crystal, symmetry, system, theory, remark, substitution energy [eV]
orthorhombic B4 Ca2 Ni1 Rh4, "Fmmm, No. 69", "zirconium substituting for calcium, 1 in 8", GGA-PBEsol, -, 0.33
monoclinic Sn4 Sr1, "C2/c, No. 15", "antimony substituting for tin (11-fold site), 1 in 24", GGA-PBEsol, -, -0.01
HgZn3S4, P-43m, "In substituting for Hg, 1 in 4", GGA-PBEsol, -, 0.32
rhombohedral Cd5 Mg1 S2 Se4, "R3, No. 146", "zinc substituting for cadmium (next to 1 S and 3 Se), 1 in 10", HSE, doubtful: it includes the strain energy of another functional's geometry, -0.21